Computed values

KCl2 in No. 12 by r2SCAN+rVV10 -> V/N 31 Å³ per atom
In2Pt3Sr in No. 191 by r2SCAN -> DOS at EF with SOC 0.30 per eV per atom
ZrV2 in P63/mmc by r2SCAN -> product of resistivity and electron mean free path along the least favourable axis 17.7 ×10⁻¹⁶ Ω m², spin polarization of the current 26 %
C10H4I2O3 in No. 2 by r2SCAN+rVV10 -> energy above the convex hull 328 meV atom⁻¹, cohesive energy Ec 5.27 eV atom⁻¹, mass per unit volume 2.83 g/cc, ΔEf with SOC -0.116 eV atom⁻¹